When an In atom (bonded to 6 O; 3.50 Å from the defect) at an O vacancy (charge +2; the missing O was bonded to 4 In; nearest metals In at 2.2 Å, In at 2.4 Å, In at 2.7 Å, In at 2.8 Å and In at 3.5 Å) in amorphous In-Ga-Zn-O (In:Ga:Zn = 10:1:1) is calculated with LAK on r²SCAN geometries (remark: such values missed their lab check, which had only other elements; a learned potential made the glass), the quadrupole coupling constant C_Q of ¹¹⁵In is 183 MHz. We ran HSE06 on r²SCAN geometries on an In atom (bonded to 6 O; 3.39 Å from the defect) at an O vacancy (charge 0; the missing O was bonded to 2 In and 2 Zn; nearest metals In at 1.8 Å, Zn at 1.8 Å, Zn at 2.5 Å, In at 2.7 Å and Zn at 3.1 Å) in amorphous In-Zn-O with In:Zn = 1:2 (remark: such values missed their lab check, which had only other elements; a learned potential made the glass) and found that its quadrupole coupling constant C_Q of ¹¹⁵In is 132 MHz. We ran r2SCAN meta-GGA on an In atom (bonded to 6 O; to 5 O without the defect; 2.84 Å from the defect) at two interstitial H from a split H2 (charge 0; as one H on metal and a hydroxyl; the metals nearest to either H are In at 1.8 Å, Ga at 2.6 Å, In at 2.7 Å, In at 2.7 Å and In at 2.8 Å) in amorphous In-Ga-O with In:Ga = 2:1 (remark: such values missed their lab check, which had only other elements; a learned potential made the glass; the sign means little, as η is near 1) and found that its quadrupole coupling constant C_Q of ¹¹⁵In is 138 MHz and its quadrupolar asymmetry parameter ηQ is 0.92. When an In atom (bonded to 6 O; 3.50 Å from the defect) at an O vacancy (charge +2; the missing O was bonded to 2 In and 2 Ga; nearest metals In at 2.2 Å, Ga at 2.3 Å, Ga at 2.4 Å, In at 2.7 Å and Ga at 3.3 Å) in InGaZnO4 in the amorphous state is calculated with HSE06 on r²SCAN geometries (remark: such values missed their lab check, which had only other elements; a learned potential made the glass), the quadrupole coupling constant C_Q of ¹¹⁵In is 188 MHz. We ran HSE06 on r²SCAN geometries on an In atom (bonded to 5 O; 3.47 Å from the defect) at two interstitial H from a split H2 (charge 0; as one H on metal and a hydroxyl; the metals nearest to either H are Zn at 1.6 Å, Zn at 1.7 Å, In at 2.6 Å, Zn at 2.6 Å and In at 2.6 Å) in amorphous In-Zn-O with In:Zn = 2:1 (remark: such values missed their lab check, which had only other elements; a learned potential made the glass) and found that its quadrupole coupling constant C_Q of ¹¹⁵In is -111 MHz. When an In atom (bonded to 5 O; 3.86 Å from the defect) at an O vacancy (charge +2; the missing O was bonded to 3 In and 1 Ga; nearest metals In at 2.4 Å, In at 2.5 Å, Ga at 2.6 Å, In at 2.8 Å and Zn at 3.4 Å) in amorphous In-Ga-Zn-O (In:Ga:Zn = 5:1:6) is calculated with r2SCAN meta-GGA (remark: such values missed their lab check, which had only other elements; a learned potential made the glass; the sign means little, as η is near 1), the quadrupole coupling constant C_Q of ¹¹⁵In is -248 MHz and the quadrupolar asymmetry parameter ηQ is 0.91. We ran LAK on r²SCAN geometries on an In atom (bonded to 5 O; 3.62 Å from the defect) at an O vacancy holding one H (charge +1; as H on metal; the missing O was bonded to 2 In and 2 Zn; nearest metals Zn at 1.9 Å, Zn at 2.0 Å, In at 2.2 Å, In at 2.4 Å and Ga at 3.3 Å) in amorphous In-Ga-Zn-O (In:Ga:Zn = 5:1:3) (remark: such values missed their lab check, which had only other elements; a learned potential made the glass) and found that its quadrupole coupling constant C_Q of ¹¹⁵In is 243 MHz. We ran r2SCAN meta-GGA on an In atom (bonded to 6 O; 2.83 Å from the defect) at an O vacancy holding two H (charge +2; as one H on metal and a hydroxyl; the missing O was bonded to 4 In; nearest metals In at 2.2 Å, In at 2.2 Å, In at 2.2 Å, In at 2.7 Å and In at 3.8 Å) in amorphous In-Ga-O with In:Ga = 3:1 (remark: such values missed their lab check, which had only other elements; a learned potential made the glass) and found that its quadrupole coupling constant C_Q of ¹¹⁵In is 256 MHz and its quadrupolar asymmetry parameter ηQ is 0.46. We ran HSE06 on r²SCAN geometries on an In atom (bonded to 6 O; 3.18 Å from the defect) at interstitial H (charge -1; as H on metal; nearest metals In at 1.8 Å, In at 2.1 Å, Ga at 2.7 Å, In at 3.2 Å and Ga at 3.4 Å) in amorphous In-Ga-O with In:Ga = 1:1 (remark: such values missed their lab check, which had only other elements; a learned potential made the glass; usually not the lowest form at this charge; includes a lasting rearrangement of the glass) and found that its quadrupole coupling constant C_Q of ¹¹⁵In is 219 MHz. When an In atom (neighbours O at 2.08, 2.10, 2.17 and 2.27 Å; H at 1.81 Å; nearest metal Zn at 3.22 Å; 1.81 Å from the defect) at an O vacancy holding two H (charge +2; as one H on metal and a hydroxyl; the missing O was bonded to 1 In and 3 Zn; nearest metals In at 1.9 Å, Zn at 2.2 Å, Zn at 2.2 Å, Zn at 2.3 Å and In at 3.3 Å) in amorphous In-Zn oxide (In:Zn = 1:3) is calculated with r2SCAN meta-GGA (remark: such values missed their lab check, which had only other elements; a learned potential made the glass), the quadrupole coupling constant C_Q of ¹¹⁵In is -258 MHz and the quadrupolar asymmetry parameter ηQ is 0.12. We ran LAK on r²SCAN geometries on an In atom (bonded to 5 O; 3.85 Å from the defect) at an O vacancy holding one H (charge -1; as H on metal; the missing O was bonded to 2 In, 1 Ga and 1 Zn; nearest metals Zn at 2.0 Å, Ga at 2.1 Å, In at 2.3 Å, In at 2.5 Å and In at 3.2 Å) in amorphous In-Ga-Zn oxide (In:Ga:Zn = 3:1:1) (remark: such values missed their lab check, which had only other elements; a learned potential made the glass; it may ionize in a larger cell; metals trap two of the electrons, and in HSE06 such forms are almost never as stable as charge +1) and found that its quadrupole coupling constant C_Q of ¹¹⁵In is -307 MHz. When an In atom (bonded to 5 O at 2.08 to 2.36 Å) in amorphous In-Ga-Zn-O (In:Ga:Zn = 1:3:6) (non-defective cell, melt-quench realization 6) is calculated with HSE06 on r²SCAN geometries (remark: such values missed their lab check, which had only other elements; a learned potential made the glass), the quadrupole coupling constant C_Q of ¹¹⁵In is 302 MHz. We ran r2SCAN meta-GGA on an In atom (bonded to 6 O; 3.95 Å from the defect) at an O vacancy holding one H (charge +1; as H on metal; the missing O was bonded to 3 Ga; nearest metals Ga at 1.7 Å, Ga at 1.9 Å, Ga at 2.4 Å, Ga at 3.6 Å and Ga at 3.8 Å) in amorphous In-Ga-Zn oxide (In:Ga:Zn = 1:4:1) (remark: such values missed their lab check, which had only other elements; a learned potential made the glass) and found that its quadrupole coupling constant C_Q of ¹¹⁵In is 195 MHz and its quadrupolar asymmetry parameter ηQ is 0.74. When an In atom (with a share of the trapped electrons; neighbours O at 2.05, 2.16, 2.27 and 2.29 Å; nearest metal Ga at 2.57 Å; 3.15 Å from the defect) at interstitial H (charge -1; as a hydroxyl; nearest metals Ga at 2.3 Å, Zn at 2.5 Å, Zn at 2.8 Å, Ga at 2.9 Å and In at 2.9 Å) in amorphous In-Ga-Zn-O (In:Ga:Zn = 2:3:1) is calculated with HSE06 on r²SCAN geometries (remark: such values missed their lab check, which had only other elements; a learned potential made the glass; it may ionize in a larger cell; metals trap two of the electrons, and in HSE06 such forms are almost never as stable as charge +1), the quadrupole coupling constant C_Q of ¹¹⁵In is -425 MHz and the quadrupolar asymmetry parameter ηQ is 0.35. We ran LAK on r²SCAN geometries on an In atom (bonded to 5 O; 2.48 Å from the defect) at interstitial H (charge -1; as H on metal; nearest metals Ga at 1.5 Å, In at 2.5 Å, Ga at 2.8 Å, Ga at 2.9 Å and Ga at 3.2 Å) in amorphous In-Ga-O with In:Ga = 1:5 (remark: such values missed their lab check, which had only other elements; a learned potential made the glass; usually not the lowest form at this charge) and found that its quadrupole coupling constant C_Q of ¹¹⁵In is 125 MHz. When an In atom (bonded to 4 O at 2.02 to 2.10 Å) in amorphous In-Ga-O with In:Ga = 1:2 (non-defective cell, melt-quench realization 7) is calculated with HSE06 on r²SCAN geometries (remark: such values missed their lab check, which had only other elements; a learned potential made the glass), the quadrupole coupling constant C_Q of ¹¹⁵In is -305 MHz. We ran LAK on r²SCAN geometries on an In atom (bonded to 6 O; 3.25 Å from the defect) at an O vacancy holding two H (charge 0; as two H on metals; the missing O was bonded to 3 In; nearest metals In at 1.9 Å, In at 2.3 Å, In at 2.4 Å, Zn at 3.2 Å and Zn at 3.3 Å) in amorphous In-Zn-O with In:Zn = 1:1 (remark: such values missed their lab check, which had only other elements; a learned potential made the glass; includes a lasting rearrangement of the glass) and found that its quadrupole coupling constant C_Q of ¹¹⁵In is 169 MHz. When an In atom (bonded to 5 O; to 6 O without the defect; 2.39 Å from the defect) at an O vacancy (charge +2; the missing O was bonded to 1 In and 2 Ga; nearest metals Ga at 1.8 Å, In at 2.4 Å, Ga at 2.7 Å, Ga at 3.2 Å and In at 3.6 Å) in amorphous In-Ga-Zn oxide (In:Ga:Zn = 1:1:2) is calculated with r2SCAN meta-GGA (remark: such values missed their lab check, which had only other elements; a learned potential made the glass), the quadrupole coupling constant C_Q of ¹¹⁵In is -202 MHz and the quadrupolar asymmetry parameter ηQ is 0.82. We ran r2SCAN meta-GGA on an In atom (bonded to 6 O; 2.35 Å from the defect) at interstitial H (charge +1; as a hydroxyl; nearest metals In at 2.4 Å, In at 2.6 Å, In at 2.7 Å, Ga at 2.8 Å and Ga at 2.8 Å) in amorphous In-Ga-Zn-O (In:Ga:Zn = 4:1:1) (remark: such values missed their lab check, which had only other elements; a learned potential made the glass; includes a lasting rearrangement of the glass) and found that its quadrupole coupling constant C_Q of ¹¹⁵In is -205 MHz and its quadrupolar asymmetry parameter ηQ is 0.22. When an In atom (bonded to 6 O at 2.05 to 2.39 Å) in amorphous In-Zn-O with In:Zn = 5:1 (non-defective cell, melt-quench realization 6) is calculated with r2SCAN meta-GGA (remark: such values missed their lab check, which had only other elements; a learned potential made the glass), the quadrupole coupling constant C_Q of ¹¹⁵In is -156 MHz and the quadrupolar asymmetry parameter ηQ is 0.11. When an In atom (bonded to 5 O; to 6 O without the defect; 2.44 Å from the defect) at an O vacancy (charge +2; the missing O was bonded to 3 In and 1 Zn; nearest metals In at 2.3 Å, In at 2.3 Å, In at 2.4 Å, Zn at 2.8 Å and Zn at 3.3 Å) in amorphous In-Ga-Zn-O (In:Ga:Zn = 2:1:3) is calculated with r2SCAN meta-GGA (remark: such values missed their lab check, which had only other elements; a learned potential made the glass), the quadrupole coupling constant C_Q of ¹¹⁵In is 215 MHz and the quadrupolar asymmetry parameter ηQ is 0.44. When an In atom (bonded to 6 O; 3.68 Å from the defect) at an O vacancy holding two H (charge 0; as two H on metals; the missing O was bonded to 3 In and 1 Ga; nearest metals In at 2.1 Å, Ga at 2.2 Å, In at 2.4 Å, In at 2.4 Å and Ga at 3.7 Å) in amorphous In-Ga-Zn oxide (In:Ga:Zn = 3:2:1) is calculated with r2SCAN meta-GGA (remark: such values missed their lab check, which had only other elements; a learned potential made the glass), the quadrupole coupling constant C_Q of ¹¹⁵In is -164 MHz and the quadrupolar asymmetry parameter ηQ is 0.86. We ran r2SCAN meta-GGA on an In atom (bonded to 6 O; 3.96 Å from the defect) at interstitial H (charge +1; as a hydroxyl; nearest metals In at 2.6 Å, In at 2.7 Å, In at 2.8 Å, In at 2.9 Å and In at 2.9 Å) in In2O3 in the amorphous state (remark: such values missed their lab check, which had only other elements; a learned potential made the glass) and found that its quadrupole coupling constant C_Q of ¹¹⁵In is 213 MHz and its quadrupolar asymmetry parameter ηQ is 0.78. We ran r2SCAN meta-GGA on an In atom (bonded to 6 O; 3.70 Å from the defect) at an O vacancy with one H 2.1 Å away (charge -1; as H on metal; the missing O was bonded to 3 In and 1 Zn; the metals nearest to the vacant site are Zn at 1.7 Å, In at 1.7 Å, In at 2.1 Å, In at 2.6 Å and Zn at 3.6 Å) in amorphous In-Ga-Zn oxide (In:Ga:Zn = 2:1:2) (remark: such values missed their lab check, which had only other elements; a learned potential made the glass; it may ionize in a larger cell; metals trap two of the electrons, and in HSE06 such forms are almost never as stable as charge +1) and found that its quadrupole coupling constant C_Q of ¹¹⁵In is 191 MHz and its quadrupolar asymmetry parameter ηQ is 0.17.